Calculated properties

Compound  Symmetry  System  Functional  Remark  Result
2H-MoS2  P6_3/mmc, no. 194  nitrogen–vacancy defect pair (N_S–V_S), 2H polytype, at the measured lattice, charge 0, Cs but nearly C3v symmetry, local vibrational mode: the highest of 3  DFT (r2SCAN)  -  isotope shift of the harmonic wavenumber (¹⁵N in place of ¹⁴N at the defect's N) -21.7 cm-1
zinc-blende SiGe  F-43m, no. 216  tin–fluorine defect pair (Sn_Ge–F_i), an ordered alloy, charge +1, C1 but nearly Cs symmetry, local vibrational mode: the 3rd highest of 5 found about its light atoms, mostly of atoms other than the defect's F  DFT (r2SCAN)  the defect has a further local mode, which wasn't calculated  isotope shift of the harmonic wavenumber (³⁰Si in place of ²⁸Si at a Si 1.68 Å from the defect's F) -5.4 cm-1
HfSiO4  I4_1/amd, no. 141  silicon–vacancy defect pair (Si_Hf–V_Hf), charge -4, C2 symmetry, local vibrational mode: the 2nd highest of 3 found about its light atoms, in a phonon gap  DFT (r2SCAN)  its lab check passed, but had no case like this  isotope shift of the harmonic wavenumber (³⁰Si in place of ²⁸Si at the defect's Si) -6.5 cm-1
GaAs  -  oxygen–hydrogen defect pair (O_As–H_i), charge +2, Cs symmetry, local vibrational mode: the 4th highest of 5  DFT (r2SCAN)  -  isotope shift of the harmonic wavenumber (D in place of the defect's H) -6.5 cm-1; harmonic H/D wavenumber ratio (D in place of the defect's H) 1.019; isotope shift of the harmonic wavenumber (¹⁸O in place of ¹⁶O at the defect's O) -16.9 cm-1
cubic In2O3  -  molybdenum–silicon defect pair (Mo_In–Si_In), charge +2, C1 symmetry, local vibrational mode: the 4th highest of 4 found about its light atoms  DFT (r2SCAN)  its lab check passed, but had no case like this  isotope shift of the harmonic wavenumber (³⁰Si in place of ²⁸Si at the defect's Si) -4.9 cm-1
alpha-Al2O3  -  carbon–carbon defect pair (C_O–C_O), charge 0, C1 symmetry, local vibrational mode: the only one, mainly a stretch of C-C  DFT (r2SCAN)  its lab check passed, but had no case like this  isotope shift of the harmonic wavenumber (¹³C in place of ¹²C at both of the defect's C) -45.8 cm-1
HfO2  Pca21  Ti on Hf's site next to interstitial O, charge +2, at a 3-fold site of O, C1 symmetry, local vibrational mode: the highest of 2, mainly a stretch of O-O  DFT (r2SCAN)  its lab check passed, but had no case like this  isotope shift of the harmonic wavenumber (¹⁸O in place of ¹⁶O at both of the defect's O) -25.8 cm-1; isotope shift of the harmonic wavenumber (¹⁸O in place of ¹⁶O at an O 1.46 Å from the defect's O) -23.1 cm-1
monoclinic ZrO2  P21/c  C on O's site next to Sr on Zr's site, charge +2, at a 3-fold site of O, C1 symmetry, local vibrational mode: the highest of 3  DFT (r2SCAN)  its lab check passed, but had no case like this; the structure may be metastable in r2SCAN  isotope shift of the harmonic wavenumber (¹³C in place of ¹²C at the defect's C) -31.9 cm-1; isotope shift of the harmonic wavenumber (¹⁸O in place of ¹⁶O at an O 1.30 Å from the defect's C) -18.3 cm-1
hexagonal La2O3  -  aluminum–hydrogen defect pair (Al_La–H_i), charge -1, Cs symmetry, local vibrational mode: the 7th highest of 7, mainly a stretch of O-Al  DFT (r2SCAN)  its lab check passed, but had no case like this  isotope shift of the harmonic wavenumber (¹⁸O in place of ¹⁶O at an O 1.81 Å from the defect's Al) -12.1 cm-1
3C-SiC  F-43m  interstitial C, 3C polytype, charge 0, D2d symmetry, local vibrational mode: the 2nd highest of 2, 2-fold degenerate  DFT (r2SCAN)  the ground state's spin is unsure  isotope shift of the harmonic wavenumber (¹³C in place of ¹²C at the defect's C) -15.4 cm-1
β-Ga2O3  C2/m, no. 12  magnesium–silicon defect pair (Mg_Ga–Si_Ga), charge 0, at a 6-fold site of Ga and a 4-fold site of Ga, C1 symmetry, local vibrational mode: the 4th highest of 4, mostly of atoms other than the defect's Si  DFT (r2SCAN)  its lab check passed, but had no case like this; may lie within the host's longitudinal optical band  isotope shift of the harmonic wavenumber (³⁰Si in place of ²⁸Si at the defect's Si) -2.3 cm-1
wurtzite AlN  P63mc  Be on Al's site next to C on N's site, charge +4, C1 symmetry, local vibrational mode: the highest of 3, mainly a stretch of N-C  DFT (r2SCAN)  -  isotope shift of the harmonic wavenumber (¹³C in place of ¹²C at the defect's C) -24.5 cm-1; isotope shift of the harmonic wavenumber (¹⁵N in place of ¹⁴N at an N 1.37 Å from the defect's C) -13.2 cm-1
cubic Y2O3  Ia-3, no. 206  nitrogen–nitrogen defect pair (N_O–N_O), charge +4, C1 symmetry, local vibrational mode: the only one, mainly a stretch of N-N  DFT (r2SCAN)  its lab check passed, but had no case like this  isotope shift of the harmonic wavenumber (¹⁵N in place of ¹⁴N at both of the defect's N) -73.1 cm-1
zinc-blende InP  F-43m  Be on In's site next to N on P's site, charge +2, Cs symmetry, local vibrational mode: the highest of 9 found about its light atoms, shared by the defect's Be and N  DFT (r2SCAN)  -  isotope shift of the harmonic wavenumber (¹⁵N in place of ¹⁴N at the defect's N) -21.7 cm-1
HfZrO4  Pc, no. 7  nitrogen–scandium defect pair (N_O–Sc_Hf), polar orthorhombic phase, Hf and Zr in alternate (001) planes, charge +2, at a 3-fold site of O, C1 symmetry, local vibrational mode: the only one  DFT (r2SCAN)  its lab check passed, but had no case like this  isotope shift of the harmonic wavenumber (¹⁵N in place of ¹⁴N at the defect's N) -20.0 cm-1
2H-WS2  -  nitrogen-for-sulfur substitution, 2H polytype, at the measured lattice, charge 0, C3v symmetry, local vibrational mode: the 2nd highest of 3, 2-fold degenerate  DFT (r2SCAN)  -  isotope shift of the harmonic wavenumber (¹⁵N in place of ¹⁴N at the defect's N) -19.3 cm-1